Simulation summary

r2SCAN+rVV10 run on (101) surface of α-cristobalite SiO₂ with 4.9 Q³ silanols/nm², band of the rock of CH3 bonded to Si (the 3rd highest in wavenumber of 3 such; one mode per cell) at the reacting site before the step O-SiMe3* + ZnEt2 → O-ZnEt* + SiMe3Et (earlier: SiMe3(NMe2) binds at O-H and loses NMe2 as HNMe2), computational cell 1.6 nm² in area (remark: such values missed their lab check in r2SCAN+rVV10; less sure, as it couples to atoms that were held) finished: ν̃_harm = 665 cm^-1, harmonic wavenumber ν̃ of the deuterated analogue (D instead of H) = 501 cm^-1
r2SCAN+rVV10 run on otherwise H-saturated Si(110) surface, band of the Si-H stretch of SiH bonded to three Si (2 modes per cell) at the reacting site before the step Br* + H* → HBr(g) (at two bonded surface atoms (Ge-Br and Ge-H)), computational cell 1.3 nm² in area finished: intensity-weighted band center in the harmonic approximation = 2182 cm^-1, anharmonic frequency (Morse estimate) = 2104 cm^-1, harmonic wavenumber ν̃ of the deuterated analogue (D instead of H) = 1569 cm^-1
r2SCAN+rVV10 run on amorphous InGaZnO₄ slab bearing 6.9 OH per square nanometer of surface, band of the Ga-O stretch of OH bonded to Ga (the higher in wavenumber of 2 such; one mode per cell) at the reacting site before the step O-H* + AlMe3 → O-AlMe2* + CH4, computational cell 1.2 nm² in area (remark: such values missed their lab check in r2SCAN+rVV10; one small patch, and a learned potential made the glass) finished: ν̃_harm = 683 cm^-1, harmonic wavenumber ν̃ of the deuterated analogue (D instead of H) = 669 cm^-1
r2SCAN run on 4H-SiC (P63mc), Ga on Si's site next to Si on C's site, 4H polytype, charge 0, Cs symmetry, local vibrational mode: the highest of 2, in a phonon gap (remark: its lab check passed, but had no case like this) finished: ν_harm = 675 cm^-1, harmonic wavenumber for ²⁸Si → ³⁰Si isotopic substitution at the Si atom of the defect = 665 cm^-1